DFT results

Task: estimate the r2SCAN with HSE06 band edges result for substitutional Co on the Al site in ordered AlSb$_{0.125}$As$_{0.875}$ (F-43m) (ordered alloy, 16e, first shell 3 As and 1 Sb at 2.49 Å on average, optimal growth conditions for the defect, Δμ_Co = -0.55 eV, Δμ_Al = -0.53 eV (elemental reference)) (remark: not checked against measurements).
Answer: formation energy with Fermi level at valence band top (charge +2) 2.17 eV, formation energy with Fermi level at valence band top (charge 0) 2.02 eV, formation energy with Fermi level at valence band top (charge -1) 2.78 eV, formation energy with Fermi level at valence band top (charge -2) 4.83 eV and formation energy with Fermi level in mid gap 1.96 eV

Q: What does r2SCAN with HSE06 band edges give for a Cu interstitial in zircon-type hafnium(IV) silicate (growth conditions chosen to minimise the dopant's formation energy, Cu chemical potential 0 eV referenced to the element) (remark: a lower state may be missing; not checked against measurements)?
A: The formation energy with Fermi level at valence band top (charge +2) is -2.27 eV, the formation energy with Fermi level at valence band top (charge +1) is -0.19 eV, the formation energy with Fermi level at valence band top (charge 0) is 5.92 eV, the formation energy with Fermi level at valence band top (charge -1) is 11.07 eV and the formation energy with Fermi level in mid gap is 3.43 eV.

Q: What does r2SCAN with HSE06 band edges + a hydrogenic model with r2SCAN's band mass give for substitutional Si on the Ga site in luzonite Ga$_{0.75}$Al$_{0.25}$As (P-43m) (alloy with ordered site occupancies, growth conditions best suited to forming the defect, μ_Si − μ_Si(elemental) = -0.16 eV, μ_Ga − μ_Ga(elemental) = -0.82 eV) (remark: not checked against measurements)?
A: The formation energy with Fermi level at valence band top (charge 0) is 1.22 eV.

Task: estimate the HSE06 result for substitutional Sb on the Mg site in ordered Mg$_{0.25}$Zn$_{0.75}$Se (P-43m) (ordered structure, atoms exchanged with the bulk elements) (remark: not checked against measurements).
Answer: formation energy with Fermi level at valence band top (charge -1) 7.12 eV

Q: What does r2SCAN with HSE06 band edges give for substitutional Ag on the Zr site in lead zirconate titanate 50/50 (R3m) (at the chemical-potential limit giving the lowest formation energy, Δμ(Ag) = 0 eV, Δμ(Zr) = -9.04 eV (elemental references)) (remark: not checked against measurements)?
A: The formation energy with Fermi level at valence band top (charge -2) is 4.95 eV, the formation energy with Fermi level at valence band top (charge -3) is 6.18 eV and the formation energy with Fermi level in mid gap is 0.36 eV.